Calculated properties

Compound; Symmetry; Case; Functional; Remark; Result
antifluorite K2Se; Fm-3m; +1.5% biaxial strain in the (001) plane; r2SCAN; -; "E_strain 1.628 meV/atom; average in-plane stress (tensile positive) 0.491 GPa"
MgSr₂Ge₂O₇ melilite; -; uniaxial strain ∥ [001]: +1%; PBEsol; -; "E_strain 0.424 meV/atom; uniaxial stress (+ tensile, − compressive) 1.084 GPa"
Al₂Ga₂Sc₃LuO₁₂; R3; uniaxially strained by +2.4% along [0001], zero transverse strain; revTPSS; doubtful: it includes the strain energy of another functional's geometry; E_strain 9.854 meV/atom
zinc-blende InP; F-43m; ε_biax = +2% in the (001) plane, all other strains zero; Vashishta (force field); -; "E_strain 9.460 meV/atom; average in-plane stress (tensile positive) 2.851 GPa"
SnGeSb₄Te₈; Cm; (001)-plane biaxial strain: -1.2%; PET-OMat-S+D3(BJ) (machine-learned potential); -; "E_strain 2.066 meV/atom; average in-plane stress (tensile positive) -0.814 GPa"
GaLaO₃; Imma; (010)-plane biaxial strain: +1.5%; PET-MAD-S 1.6 (machine-learned potential); -; "E_strain 5.190 meV/atom; average in-plane stress (tensile positive) 4.605 GPa"
Pd₅Pt₃; Cmm2; (001)-plane biaxial strain: -1%; EAM (force field); -; "E_strain 3.003 meV/atom; average in-plane stress (tensile positive) -3.269 GPa"
BaSrTi2O6; Fm-3m; -4.5% biaxial strain in the (001) plane, other dimensions held; PET-OMAD-S (machine-learned potential); -; "E_strain 74.52 meV/atom; average in-plane stress (tensile positive) -24.77 GPa"
PdNi6Cu2Sn3; P-3m1; -3% biaxial strain in the (0001) plane; PET-OMat-S (machine-learned potential); -; "E_strain 24.13 meV/atom; average in-plane stress (tensile positive) -9.689 GPa"
SnPb₂SeTe₂; Cm; (100)-plane biaxial strain: -1.5%; r2SCAN; -; "E_strain 2.319 meV/atom; average in-plane stress (tensile positive) -0.770 GPa"
Cu₃Ba₂LuO₆; P4/mmm; ε_biax = -2.4% in the (001) plane, all other strains zero; r2SCAN; doubtful; E_strain 19.72 meV/atom
In4PAs3; R3m; +1.5% biaxial strain in the (0001) plane; PBE+D3(BJ); -; "E_strain 4.634 meV/atom; average in-plane stress (tensile positive) 1.647 GPa"
InGaPSb; R3m; uniaxial strain ∥ [0001]: +0.8%; LAK; -; "E_strain 0.607 meV/atom; uniaxial stress (+ tensile, − compressive) 0.831 GPa"
tetragonal ZrSrO₃; -; uniaxial strain ∥ [001]: +1.6%; MACE-MPA-0 (machine-learned potential); -; "E_strain 3.090 meV/atom; uniaxial stress (+ tensile, − compressive) 4.211 GPa"
Ga₂InAs₃; Imm2; (010)-plane biaxial strain: +0.5%; PBE; -; "E_strain 0.418 meV/atom; average in-plane stress (tensile positive) 0.578 GPa"
ordered HgS₀.₂₅Se₀.₇₅; P3m1; (0001)-plane biaxial strain: +1.2%; PBEsol; -; "E_strain 2.102 meV/atom; average in-plane stress (tensile positive) 1.012 GPa"
Cd2ZnS2Se; P3m1; +4.5% shear strain between [0001] and [1-100]; PET-OMat-S (machine-learned potential); -; "E_strain 2.775 meV/atom; shear stress 0.780 GPa"
TaNb3C4; Cmmm; +2% biaxial strain in the (001) plane; MACE-MPA-0 (machine-learned potential); -; "E_strain 17.09 meV/atom; average in-plane stress (tensile positive) 11.65 GPa"
BiSb₅Te₆; P3m1; uniaxial strain ∥ [11-20]: +0.5%; PBE+D3(BJ); -; "E_strain 0.129 meV/atom; uniaxial stress (+ tensile, − compressive) 0.270 GPa"
HgZnTe2; R3m; +3.6% biaxial strain in the (11-20) plane; MACE-MPA-0 (machine-learned potential); -; "E_strain 18.69 meV/atom; average in-plane stress (tensile positive) 2.418 GPa"
Zn₄Cd₃MgO₈; P3m1; ε_biax = +2.25% in the (0001) plane, all other strains zero; CHGNet 0.3.0 (machine-learned potential); -; "E_strain 9.547 meV/atom; average in-plane stress (tensile positive) 4.542 GPa"
Sn₄AgAu₂Co; P2/m; uniaxial strain ∥ [010]: -1%; MACE-MPA-0 (machine-learned potential); -; "E_strain 0.377 meV/atom; uniaxial stress (+ tensile, − compressive) -0.547 GPa"
CdO; Fm-3m; uniaxially strained by +1.6% along [110], zero transverse strain; PBE; -; "E_strain 1.782 meV/atom; uniaxial stress (+ tensile, − compressive) 2.833 GPa"
AgSrAs; P6₃/mmc; uniaxially strained by +2.4% along [1-100], zero transverse strain; MACE-MPA-0 (machine-learned potential); -; "E_strain 4.801 meV/atom; uniaxial stress (+ tensile, − compressive) 2.415 GPa"